Simulation summary

Within DFT (PBEsol), HfZr3SiO10 in R3m is found to have a calculated energy band gap of 2.52 eV.
orthorhombic CaSnCd2O4 in Pmm2 was studied in DFT (r2SCAN), where its calculated energy band gap equals 1.38 eV.
cubic perovskite CsCdF3 in Pm-3m was studied in hybrid DFT (HSE06), where its calculated energy band gap equals 5.33 eV.
cubic ErPdBi in F-43m was studied in hybrid DFT (HSE06), where its calculated energy band gap equals 0.00 eV.
monoclinic Ta2Ni2Zn3 in C2/m was studied in vdW-DF-cx, where its calculated energy band gap equals 0.00 eV.
InCdTiCl6 in P312 was studied in TASK, where its calculated energy band gap equals 0.49 eV.
cubic Pt7Pd in Fm-3m was studied in PBEsol+DMFT, where its calculated energy band gap equals 0.00 eV.
Within hybrid DFT (HSE06), Pd2P in Cmc21 is found to have a calculated energy band gap of 0.00 eV.
Within hybrid DFT (HSE06), SnZn7Se4Te4 in Pm is found to have a calculated energy band gap of 0.00 eV.
monoclinic Ti2SnPtTe8 in P2/m was studied in MGGAC, where its calculated energy band gap equals 0.00 eV.
trigonal Ga2InPAs2 in P3m1 (+3% biaxial strain in the (0001) plane) was studied in DFT (r2SCAN), where its calculated energy band gap equals 0.42 eV.
Within DFT (r2SCAN), rhombohedral Al4N2PAs in R3m (+2.4% biaxial strain in the (11-20) plane) is found to have a calculated energy band gap of 0.00 eV.
In experiments on unstrained YSi2 (phase not stated), the band gap is 0 eV (metallic, no gap). hexagonal YSi2 (-1% uniaxial strain along [0001]) was studied in TPSS, where its calculated energy band gap equals 0.00 eV.
Within DFT (r2SCAN), trigonal ScNb3C2P2 in P3m1 (-0.5% uniaxial strain along [1-100]) is found to have a calculated energy band gap of 0.00 eV.
Within DFT (LDA), trigonal AuAgPd2In2 in P3m1 (+3% biaxial strain in the (0001) plane) is found to have a calculated energy band gap of 0.00 eV.
rhombohedral Au2AsSe in R-3m was studied in hybrid DFT (HSE06), where its calculated energy band gap equals 0.00 eV.